DFT results

With HSE06, we obtain for SrCuPb (I4₁md, #109) a formation energy per atom of -0.33 eV atom⁻¹.
With M06-2X, we obtain for LiMgBO₃ (lithium magnesium borate) (P1̄, #2) (lattice parameters set to LiCdBO₃ values) a calculated band gap of 8.56 eV.
With PBEsol, we obtain for TlMnF₆ (R3̄, #148) (lattice parameters set to TlCoF₆ values) a minimum optical phonon frequency ω_min at the Γ point (imaginary modes negative) of 84.51 cm-1.
Calculations on ZrP2O6F2 (P-3m1) with rVV10 yield a B0 of 38 GPa.
Calculations on Bi₂SeO₆ (Ccce, #68) with LDA yield a conduction-band effective mass of 0.46 mₑ.
With r2SCAN, we obtain for ZnHg3S4 (R3m) (remark: without LO-TO splitting) a top zone-centre optical mode of 320 cm-1.
Calculations on Ta₂W₃Mn (R3̄m, #166) (lattice parameters set to Ta₂V₃Mn values) with WC yield a DOS within ~0.2 eV of EF of 1.212 states/eV per atom.
Calculations on SrN2 (C2/c) with PBEsol (remark: without LO-TO splitting) yield a top zone-centre optical mode of 1587 cm-1.
With PBEsol, we obtain for Cd₂Be₂S₃Se (Pmm2, #25) a B0 of 73 GPa.
Calculations on Rb₂AsCl₅ (I4mm, #107) with r2SCAN yield an εs of 7.2.
With r2SCAN, we obtain for HgAlSbTe (R3m, #160) a formation energy per atom of -0.24 eV atom⁻¹.
Calculations on Ga₆N₂Sb₃As (P1, #1) with r2SCAN yield a calculated band gap of 0.00 eV.